At the r2SCAN meta-GGA level, ordered Cs0.75K0.25Cl (Im-3m) shows an electron effective mass of 0.46 electron masses.
According to GGA-PBEsol, HfGeSi2O8 (C222) has an electron effective mass of 0.54 electron masses.
According to rev-vdW-DF2, PbBi2Se4 (lead bismuth selenide) (R-3m) has an electron effective mass of 0.13 electron masses.
At the r2SCAN meta-GGA level, Y2Sc3InN6 (yttrium scandium indium nitride) (C2/m) shows an electron effective mass of 0.34 electron masses.
According to DFT-LDA, Cs2Sn2Cl3Br3 (Amm2) has an electron effective mass of 0.19 electron masses.
According to DFT-LDA, a sheet of ordered W0.5Mo0.5S2 (Cm) (layer count 2) (remark: doubtful) has an electron effective mass of 0.78 electron masses.
According to GGA-PBEsol, a sheet of SnO (tin oxide) has an electron effective mass of 0.55 electron masses.
According to GGA-PBE, Sc2In4AlGaN8 (Amm2) has an electron effective mass of 0.12 electron masses.
At the DFT-LDA level, a sheet of BN (P-6m2) (layer count 3) shows an electron effective mass of 0.51 electron masses.
At the vdW-DF-C09 level, H4SnN2F2 (C2/m) shows an electron effective mass of 0.40 electron masses.
At the PBE+D3(BJ) level, WTeSe (C2/m) (remark: doubtful) shows an electron effective mass of 0.47 electron masses.
According to r²SCAN+rVV10, GeBiSbTe4 (R3m) has an electron effective mass of 0.11 electron masses.
According to PBE+D3(BJ), Ga4TeSe2S (P2/m) (remark: doubtful) has an electron effective mass of 0.12 electron masses.
At the GGA-PBEsol level, MgCdZn2Sn2O8 (C2/m) shows an electron effective mass of 0.19 electron masses.
At the GGA-PBEsol level, K3NaSe2O6 (P-3) shows an electron effective mass of 1.36 electron masses.
According to rVV10, a sheet of Tl2O (R-3m) (4 layers) has an electron effective mass of 0.39 electron masses.